First-principles data

Q: What does r²SCAN on rescaled PBEsol geometries give for a free-standing 1.19 nm thick (0001) film of Co (space group P63/mmc) (6 atomic layers, with 9.6 Cl atoms/nm² adsorbed in an ordered layer on the top face, 300 K, current along [1-100]) (remark: not checked against measurements; the adsorbed atoms are so close that they probably repel and overlap; for the clean film: a lower magnetic state may have been missed)?
A: The ballistic conductance ratio G/G_clean (same crystallographic direction) is 1.05.

Task: estimate the r2SCAN result for a free-standing (111) slab, 0.71 nm thick, of ScAl3 (space group Pm-3m, no. 221) (slab of 3 atomic layers, ordered H adlayer (3.5 atoms/nm²) on the top surface, 300 K, transport along [10-1]) (remark: not checked against measurements; for the clean film: very sensitive to the Fermi level).
Answer: ballistic conductance ratio G/G_clean (same crystallographic direction) 1.28

Task: estimate the RPBE on rescaled r²SCAN geometries result for a free-standing (001) slab, 1.17 nm thick, of TaAs (space group I4_1md, no. 109) (asymmetric slab of 8 atomic layers, ordered F adlayer (8.4 atoms/nm²) on the Ta-terminated top surface, 300 K, transport along the lower-conductivity in-plane <100> direction) (remark: not checked against measurements; for the clean film: a lower magnetic state may have been missed).
Answer: ballistic conductance ratio G/G_clean (same crystallographic direction) 0.769

Task: estimate the PBEsol on rescaled r²SCAN geometries result for a free-standing (0001) slab, 1.3 nm thick, of TaN (space group P-6m2, no. 187) (conduction along [1-100] at 300 K, ordered array of 6.7 nitrogen adatoms per nm² on the upper face of 9 atomic layers ending in tantalum on both sides) (remark: not checked against measurements; a slightly lower magnetic state may exist; for the clean film: functionals differ widely on its moments).
Answer: ballistic conductance ratio G/G_clean (same crystallographic direction) 0.856

Task: estimate the PBEsol on rescaled r²SCAN geometries result for a free-standing (111) slab, 1.24 nm thick, of TiSi2 (space group Fddd, no. 70) (cell setting a shortest and c longest, 20 layers thick, Si termination top and bottom with the cut 0.28 Å above the next Si layer, ordered adsorbed F at 4.4 nm⁻² on the top side only, 300 K, current flowing along [1-10]) (remark: not checked against measurements; for the clean film: partly reconstructed from the ideal cut).
Answer: ballistic conductance ratio G/G_clean (same crystallographic direction) 0.915